| crystal | symmetry | observed | functional | remark | surface energy [J/m^2] |
|---|---|---|---|---|---|
| (103)-oriented Hf2ZnGe2As2 surface | P-4m2 | - | DFT-r2SCAN | - | 1.11 |
| (01-12)-oriented Mg2ZnN2 surface | P3m1 | - | DFT-r2SCAN | may be polar | 1.37 |
| (0001)-oriented NaIO3 surface | R3c | - | DFT-r2SCAN | - | 0.29 |
| (110)-oriented Cs2SnGe surface | I-4c2 | - | DFT-r2SCAN | - | 0.23 |
| (100)-oriented SiO2 surface | C2/m | SiO2 (amorphous): mean surface energy = 0.259 J/m² (296 K, surface in air, HF solution calorimetry) | DFT-r2SCAN | - | 0.19 |
| (01-18)-oriented MgCdS2 surface | R3m | - | r2SCAN+rVV10 | - | 0.67 |
| (111)-oriented Ac2O3 surface | C2/m | - | DFT-PBEsol | - | 0.78 |
| (010)-oriented AgZnF5 surface | C2/c | - | DFT-r2SCAN | - | 0.37 |